Computed values

With LDA, we obtain for Sc2Te3 (C2/c) (at 6 GPa) a calculated band gap of 0.00 eV.
Calculations on trigonal Te4As3PI4 (P3m1, trigonal) (uniaxially strained by +2.4% along [1-100]) with ωB97X yield a calculated smallest direct gap of 4.793 eV.